DFT results

Task: estimate the DFT-HSE06 result for Nb₄ZnC₂P (space group P-6m2).
Answer: calculated band-gap energy 0.00 eV

Task: estimate the DFT-PBEsol result for BaAuPb₃ (space group I4mm) (on the lattice of BaAuIn3).
Answer: calculated band-gap energy 0.00 eV

Q: What does DFT-HSE06 give for ordered AlP₀.₇₅Sb₀.₂₅ (space group Amm2) (-3.6% uniaxial strain along [100], other dimensions held)?
A: The calculated band-gap energy is 0.51 eV.

Q: What does MS0 give for zirconium(IV) selenide (space group P2₁/m) (on the lattice of ZrS2)?
A: The calculated band-gap energy is 0.55 eV.
Experiment gives unstrained ZrSe2 (1T, P-3m1) a band gap of 1.1 eV.